Compound, Space group, Functional, Remark, Bulk modulus [GPa], measured
Al6As3SbP2, Cm, DFT (PBEsol), -, 73, -
IrCoSi2, P21, MACE-MPA-0 (machine-learned potential), -, 268, -
K5SrCaP3, I-4m2, DFT (r2SCAN), -, 24, -
In4GaPAs4, I-4m2, MACE-MPA-0 (machine-learned potential), -, 57, -
AlInN2, P-4m2, DFT (PBE), -, 155, -
Nb3V, Fm-3m, DFT (PBE), -, 170, -
WMo6, C2/m, PET-OMAD-S (machine-learned potential), -, 264, -
La2ScAlO6, R-3, MACE-MPA-0+D3(BJ) (machine-learned potential), -, 182, -
Mg3AsP, Cmme, SevenNet-0 (machine-learned potential), -, 54, -
Zn8Se2TeS5, Pm, Stillinger-Weber (force field), -, 85, -
rocksalt lithium chloride, Fm-3m, PET-OMat-S (machine-learned potential), -, 32, "bulk modulus 31.5 GPa (NaCl type, mean cation polyhedral modulus, equals crystal's by symmetry)"
CoCuSi2, Pmc21, SevenNet-0 (machine-learned potential), doubtful: it relaxed to a cell whose proportions differ from the given one's by over 8%, 146, -
In6SbAs2P3, P31m, r2SCAN+rVV10, -, 62, -
VPtNi, Imm2, PET-OMat-S (machine-learned potential), -, 222, -
Pd2Ni3, Immm, PET-OMat-S (machine-learned potential), -, 181, -
Na2H8AsPO10, Pm, SevenNet-0+D3(BJ) (machine-learned potential), -, 36, -
InGa2P2As, Imm2, DFT (PBEsol), -, 73, -
SnGe3Se2Te2, Cm, PET-OMat-S (machine-learned potential), -, 31, -
Hg2TeSe, P-4m2, DFT (PBEsol), -, 46, -
Cu3AgBr4, P-43m, DFT (PBE), -, 39, -
Cd3ZnSe2Te2, Cmm2, DFT (r2SCAN), -, 48, -
Pb4Se3S, Pm-3m, rVV10+SOC, -, 50, -
Fe2Co5, C2/m, PET-OMat-S (machine-learned potential), -, 175, -
GaBP2, P-4m2, DFT (PBEsol), -, 117, -